Calculated properties

Calculations on the gas-phase reaction Ru(EtCp)Me(CO)2 + NH3 → RuMe(NH2)(CO)2 + EtCpH with ωB97M-V//PBE0-D3(BJ) (remark: not checked against measurements; the saddle lies below the separated products; the barrier from the reactants' complex may be much higher) yield a one-step activation enthalpy at 298 K relative to the separated reactants of 171.8 kJ/mol, a GTS − ΣG(separated reactants) at 298 K and 1 bar, one step of 218 kJ/mol, a GTS − ΣG(separated reactants) at 500 K and 1 bar, one step of 250 kJ/mol and a GTS − ΣG(separated reactants) at 700 K and 1 bar, one step of 283 kJ/mol.

With transition-state theory on HSE06-D3(BJ)//r²SCAN+rVV10 with a ωB97M-V cluster correction, we obtain for the etch step H2O2(g) → H2O (near the surface, with no covalent bond to it) + O (on the site's own Si and its neighbour Si), with the surface's Si-Si (the named bond) parted (the first reaction of H2O2 near the Si-Si chain bond of (*Si)(*SiH)SiF2; once the site has reacted with 1 HF) on Si(110) with a single hydrogen atom chemisorbed on each first-layer silicon atom (simulation box with 1.25 nm² in-plane area) (remark: r2SCAN+rVV10 missed its lab check on barriers; another bond may react more easily) a base-10 logarithm of the reaction rate in s⁻¹ per unoccupied site, starting from the gaseous reactant at 1 Torr and 25 °C of -7.5, a base-10 logarithm of the reaction rate in s⁻¹ per unoccupied site, starting from the gaseous reactant at 1 Torr and 250 °C of -3.6, a base-10 logarithm of the reaction rate in s⁻¹ per unoccupied site, starting from the gaseous reactant at 1 Torr and 600 °C of -1.3, a log₁₀ of the surface reaction rate constant k (s⁻¹) from the adsorbed state at 25 °C of -1.8, a log₁₀ of the surface reaction rate constant k (s⁻¹) from the adsorbed state at 250 °C of 3.9 and a log₁₀ of the surface reaction rate constant k (s⁻¹) from the adsorbed state at 600 °C of 6.9.

With r²SCAN+rVV10, we obtain for Sc-doped tetragonal (P42/nmc) HfO₂ with Sc on 12.5% of cation sites and compensating vacancies on 3.12% of O sites (Hf₂₈Sc₄O₆₂ SQS supercell, one configuration, matched to the polar phase's (111) plane at +2% biaxial strain, own lowest-energy orientation) (remark: not checked against measurements; the tetragonal cell is distorted, and is tetragonal only on average) a direction-averaged optical permittivity of 4.65.

With r²SCAN+rVV10, we obtain for wurtzite GaN with 16.7% La on the cation sublattice ((0001) growth plane, +1% biaxial strain, disorder represented by a single quasi-random Ga₄₀La₈N₄₈ supercell) a mean Bader net atomic charge on gallium of 1.62 e, a mean Bader net atomic charge on lanthanum of 1.86 e and a mean Bader net atomic charge on nitrogen of -1.66 e.